Compound & Space group & Method & Remark & Formation energy from the elements [eV atom⁻¹] \\
\hline
WMoRu2 & P4/mmm & r2SCAN meta-GGA & - & 0.08 \\
Nb$_5$RuCN$_5$ & P3m1 & r2SCAN meta-GGA & - & -0.77 \\
NbIrCu4 & F-43m & MACE-MPA-0 (machine-learned potential) & - & -0.10 \\
MgAgCu2 & I-4m2 & HSE06 hybrid DFT & doubtful: it includes the strain energy of another functional's geometry & -0.06 \\
YZr3N4 & Cmmm & MACE-MPA-0 (machine-learned potential) & - & -1.75 \\
K3RbMgAs2 & R3m & WC & doubtful: it includes the strain energy of another functional's geometry & -0.39 \\
Li$_2$SiSSe$_2$ & Imm2 & HSE06 hybrid DFT & - & -0.98 \\
Hf$_2$Pd & I4/mmm & MACE-MPA-0 (machine-learned potential) & - & -0.53 \\
InAl$_4$PSb$_4$ & R3m & HSE06 hybrid DFT & - & -0.29 \\
InGa$_3$PSb$_3$ & P3m1 & r2SCAN+SOC & - & -0.19 \\
Si$_7$C & Pm & HSE06 hybrid DFT & - & 0.19 \\
LaTiAu2Zn & I-4m2 & SevenNet-l3i5 (machine-learned potential) & - & -0.55 \\
MoZn$_2$Ga & P4/mmm & BLYP & - & -0.05 \\
VTaCB & P$\bar{6}$m2 & BEEF-vdW & - & -0.17 \\
WV$_3$N$_4$ & P3m1 & r2SCAN meta-GGA & - & -0.79 \\
Cs$_2$I$_2$S$_5$O & Cm & HSE06 hybrid DFT & - & -0.15 \\